{"compound": "Ca2SnO4", "space_group": "Imma", "system": "Ga substituting for Sn, 1 in 4", "expt.": "undoped Ca2SnO4 (Pbam): band gap 5.05 eV", "method": "HSE", "calculated max. energy gap near EF [eV]": 3.333, "calculated HOMO-LUMO gap [eV]": 0.000, "total spin moment per cell [Bohr magnetons]": 1, "largest on-site spin moment [Bohr magnetons]": 0.239}